{"compound": "gaseous Si(OMe)3(dmp)⁺", "system": "doublet, cation of: (3-dimethylaminopropyl)trimethoxysilane", "method": "ωB97X-D3(BJ)", "Hirshfeld charge on the Si atom [e]": 0.51, "Hirshfeld charge on each methoxo ligand [e]": -0.10, "Hirshfeld charge on the 3-dimethylaminopropyl ligand [e]": 0.80, "Hirshfeld spin population on the Si atom": 0.00, "Hirshfeld spin population on each methoxo ligand": 0, "Hirshfeld spin population on the 3-dimethylaminopropyl ligand": 0.98}